Compound & System & Functional & Remark & Result \\
\hline
aqueous cleavage of the Ge-S bond of Ge(OH)3-SGeH3 (a cluster model of sulfur-passivated germanium) by HF with H3O⁺ & with 3 extra water molecules treated explicitly, 1 mol L⁻¹ preassembled etchant, via an associative pathway & ωB97M-V/C-PCM//B3LYP-D4 & this method missed its lab check & Gibbs free energy of the reactant complex relative to the separated reactants at 25 °C 21.6 kJ mol⁻¹; relative Gibbs energy of intermediate 1 (adduct, 25 °C, separated reactants = 0) 52.8 kJ mol⁻¹; ΔG‡(TS2, H transfer) measured from the separated reactants at 25 °C 71.2 kJ mol⁻¹; ΔG(separated reactants → adduct Int2) at 25 °C 40.0 kJ mol⁻¹; ΔG$_{PC}$ relative to isolated reactants (T = 25 °C) 43.5 kJ mol⁻¹ \\
Si–O bond cleavage by aqueous H$_{2}$F$_{3}$⁻ in the low-k organosilicate cluster model Si(OSiH$_{3}$)$_{2}$(CH$_{3}$)-OSiH$_{3}$ & 3 additional explicit H₂O, etchant at 1 mol L⁻¹, associative reaction path & LC-ωPBE-D3(BJ)/SMD//B3LYP-D4 & this method missed its lab check & Gibbs free energy of the reactant complex relative to the separated reactants at 25 °C 36.6 kJ mol⁻¹; relative Gibbs energy of TS1 (Si-F formation, 25 °C, separated reactants taken as zero) 78.1 kJ mol⁻¹; Gibbs free energy change for forming the intermediate adduct from the separated reactants at 25 °C 69.2 kJ mol⁻¹; ΔG$_{PC}$ relative to isolated reactants (T = 25 °C) 33.6 kJ mol⁻¹ \\
the aqueous cleavage of the Si-N bond of Si(NHSiH3)2F-NHSiH3 (a cluster model of silicon nitride) by OH⁻ & 3 further explicit waters, etchant at 1 mol/L, associative path & ωB97M-V/SMD//B3LYP-D4 & this method missed its lab check & Gibbs free energy of the reactant complex relative to the separated reactants at 25 °C 30.9 kJ mol⁻¹; free energy of TS1 (Si–O formation with H transfer) relative to the isolated reactants at 25 °C 50.1 kJ mol⁻¹; relative Gibbs energy of intermediate 1 (adduct, 25 °C, separated reactants = 0) -17.7 kJ mol⁻¹; ΔG(separated reactants → adduct Int2) at 25 °C 19.9 kJ mol⁻¹; ΔG(isolated reactants → TS3) at 25 °C with Si-N bond breaking and H transfer in TS3 21.5 kJ mol⁻¹; ΔG$_{PC}$ relative to isolated reactants (T = 25 °C) -34.7 kJ mol⁻¹ \\
the aqueous cleavage of the Si-Ge bond of Si(GeH3)(OH)2-GeH3 (a cluster model of SiGe) by OH⁻ with N(CH3)4⁺ & 3 further explicit waters, etchant at 1 mol/L, its parts already together, associative path & PBE0-D3(BJ)/SMD//B3LYP-D4 & this method missed its lab check & Gibbs free energy of the reactant complex relative to the separated reactants at 25 °C -24.1 kJ mol⁻¹; relative Gibbs energy of TS1 (Si-O formation, 25 °C, separated reactants taken as zero) 33.2 kJ mol⁻¹; relative Gibbs energy of intermediate 1 (adduct, 25 °C, separated reactants = 0) -6.6 kJ mol⁻¹; free energy of the second transition state (Si–Ge bond breaking) relative to the isolated reactants at 25 °C -0.7 kJ mol⁻¹; ΔG of the second intermediate vs. separated reactants (bond broken, new group bound to the center, 25 °C) -46.2 kJ mol⁻¹; Gibbs free energy change at 25 °C from the isolated reactants to the third transition state (transfer of hydrogen) -36.0 kJ mol⁻¹ \\
the aqueous cleavage of the Si-O bond of Si(OSiH3)2(CH3)-OSiH3 (a cluster model of a low-k organosilicate) by water (helped by H3PO4) & 3 further explicit waters, etchant at 1 mol/L, associative path & PBE0-D3(BJ)/SMD//B3LYP-D4 & this method missed its lab check & Gibbs free energy of the reactant complex relative to the separated reactants at 25 °C 23.2 kJ mol⁻¹; Gibbs free energy change for forming the intermediate adduct from the separated reactants at 25 °C 106.6 kJ mol⁻¹; Gibbs energy change from the separated reactants to transition state 2 (Si–O bond scission accompanied by 2 hydrogen transfers) at 25 °C 105.8 kJ mol⁻¹; ΔG$_{PC}$ relative to isolated reactants (T = 25 °C) 30.1 kJ mol⁻¹ \\
aqueous cleavage of the Si-Si bond of Si(OH)3-SiH2CH3 (a cluster model of carbon-doped silicon) by OH⁻ & 3 additional explicit H₂O, etchant at 1 mol L⁻¹, associative reaction path & PBE0-D3(BJ)/SMD//B3LYP-D4 & this method missed its lab check & Gibbs free energy of the reactant complex relative to the separated reactants at 25 °C -11.9 kJ mol⁻¹; relative Gibbs energy of TS1 (Si-O formation, 25 °C, separated reactants taken as zero) 39.3 kJ mol⁻¹; Gibbs free energy change for forming the intermediate adduct from the separated reactants at 25 °C 27.5 kJ mol⁻¹; ΔG(separated reactants → TS2) at 25 °C (H transfer with Si–Si bond breaking) 44.8 kJ mol⁻¹; ΔG$_{PC}$ relative to isolated reactants (T = 25 °C) -107.8 kJ mol⁻¹ \\
Si-N bond scission by aqueous HF in Si(NH$_{2}$)F$_{2}$-NH$_{2}$ (a model cluster for Si3N4) & 3 additional explicit H₂O, etchant at 1 mol L⁻¹, associative reaction path & LC-ωPBE-D3(BJ)/SMD//B3LYP-D4 & this method missed its lab check & Gibbs free energy of the reactant complex relative to the separated reactants at 25 °C 28.2 kJ mol⁻¹; free energy of TS1 (Si–O formation with H transfer) relative to the isolated reactants at 25 °C 40.1 kJ mol⁻¹; relative Gibbs energy of intermediate 1 (adduct, 25 °C, separated reactants = 0) 8.7 kJ mol⁻¹; ΔG(TS2, 2 H transfers) vs. separated reactants at 25 °C 15.1 kJ mol⁻¹; ΔG(separated reactants → adduct Int2) at 25 °C -27.5 kJ mol⁻¹; ΔG(TS3, 2 H transfers) vs. separated reactants at 25 °C -21.1 kJ mol⁻¹ \\
bond-breaking attack by two HF on the Si–O bond of the low-k SiOCH model cluster Si(OSiH$_{3}$)$_{2}$(CH$_{3}$)–OSiH$_{3}$ in water & direct reaction with 1 M pre-associated etchant without forming an adduct, 3 extra explicit solvent waters & PBE0-D3(BJ)/SMD//B3LYP-D4 & this method missed its lab check & Gibbs free energy of the reactant complex relative to the separated reactants at 25 °C 31.5 kJ mol⁻¹; G$_{rel}$ of the TS (Si–F formation + Si–O scission + 5 H transfers, 25 °C, zero at isolated reactants) 79.5 kJ mol⁻¹; ΔG$_{PC}$ relative to isolated reactants (T = 25 °C) 31.5 kJ mol⁻¹ \\